First-principles data

Q: What does transition-state theory on rev-vdW-DF2//r2SCAN+rVV10 give for the reaction H2S(g) → SH* + H* (dissociative adsorption) at two bonded surface atoms (bare Si and bare Si) on otherwise H-covered Si(110) (1.25 nm² cell) (remark: r2SCAN+rVV10 missed its lab check on barriers)?
A: The lg(r/s⁻¹) per free surface site, gas → TS, 1 Torr, 800 °C is 4.8, the lg(r/s⁻¹) per free surface site, gas → TS, 1 Torr, 1000 °C is 4.4, the common logarithm of the rate constant in s⁻¹ for the adsorbed reactant to cross the barrier at 400 °C is 11.9, the common logarithm of the rate constant in s⁻¹ for the adsorbed reactant to cross the barrier at 600 °C is 12.1, the common logarithm of the rate constant in s⁻¹ for the adsorbed reactant to cross the barrier at 800 °C is 12.2 and the common logarithm of the rate constant in s⁻¹ for the adsorbed reactant to cross the barrier at 1000 °C is 12.3.